| Crystal | System | Theory | d(N–Ga) at the TS (bond formed) [Å] | d(H–N) at the TS (bond formed) [Å] | TS bond length of the N–H bond that is cleaved [Å] | Minimum possible magnitude of the imaginary frequency at the saddle point [cm^-1] |
|---|---|---|---|---|---|---|
| clean GaN(10-10), strained by +1.5% in its plane | reaction NH3(g) → NH2* + H* (dissociative adsorption; NH2 goes to the Ga atom and H to the N atom) at two bonded surface atoms (bare Ga and bare N), 1.35 nm² cell | r2SCAN+rVV10 | 1.98 | 1.40 | 1.27 | 1370 |